At the r²SCAN on HSE06 geometries level, Be_Ga-Fe_Ga in GaN (charge -1, spin 5/2, about C1 symmetry, nucleus: Ga with 4 N at 1.95 Å, 3.17 Å from the atom with the most spin) (remark: the isotropic part lacks core polarization; in a test radical the isotropic part was over 25% off the all-electron value) shows a Fermi contact term for ⁶⁹Ga of 7.60 MHz and a Ga-69 dipolar hyperfine constant A_dip (A∥ = A_iso + 2A_dip) of 1.00 MHz.

According to PBEsol on HSE06 geometries, Al_Ga-Zn_Ga in monoclinic Ga2O3 (charge 0, spin 1/2, on the Ga site with 4 O at a mean 1.84 Å and the Ga site with 6 O at a mean 2.00 Å, about C1 symmetry, nucleus: Ga with 4 O at 1.83 to 1.87 Å, 3.26 Å from the atom with the most spin) (remark: the isotropic part lacks core polarization) has a Fermi contact term for ⁶⁹Ga of -25.4 MHz and a Ga-69 dipolar hyperfine constant A_dip (A∥ = A_iso + 2A_dip) of 0.81 MHz.